DFT results

Formula  Symmetry  Case  Functional  Computed smallest valence-to-conduction band gap at the same k-point [eV]
tetragonal SnSiO$_4$  No. 141  (110) face, slab thickness = 4.6 Å  HSE06@PBE  3.237